Calculated properties

| Crystal | Space group | Case | Functional | Remark | Result |
|---|---|---|---|---|---|
| an extra Mn atom in amorphous HfSiO4 | - | charge +2, mean over cells' lowest sites | r²SCAN | a learned potential made the glass | net Bader charge of Mn 1.55 e; total magnetization 5 Bohr magnetons |
| one extra Mn atom in 7% F fluorosilicate glass (SiOF) | - | in the 0 charge state, mean over the most stable site of each cell | r²SCAN | the glass is a bond-switching model | net Bader charge of Mn 1.25 e; total magnetization 5 Bohr magnetons |
| an extra Mn atom in amorphous HfO2 | - | charge +2, mean over cells' lowest sites | r²SCAN | a learned potential made the glass | net Bader charge of Mn 1.47 e; total magnetization 5 Bohr magnetons |
| AlN | P63mc | cleavage through a sheet of Mn on Al sites in the (10-10) plane, wurtzite structure, 1.62 Mn per nm² or 1 per 4 primitive cells of the plane, neutral cell, cut between atomic planes 1.79 Å apart, with Al and N outermost on both sides, with Mn on the relaxed surface after cleaving | r²SCAN | - | Mn Bader charge 1.40 e; shortest Mn-N interatomic distance 1.806 angstrom; vertical position of Mn with respect to the outermost host atom (positive outward) 0.03 angstrom; Mn magnetic moment 3.52 Bohr magnetons |
| tetragonal Ta4N3 | I4/mmm | interstitial Mn (Mn(i)) diffusion, vacancy-ordered B1 superstructure | r²SCAN | - | Bader charge on Mn in the most stable configuration -1.14 e; Mn magnetic moment in the lowest-energy configuration 0 Bohr magnetons; relaxation volume in the lowest-energy state 12.4 Å3; shortest Mn-Ta distance in the lowest-energy state 2.20 angstrom |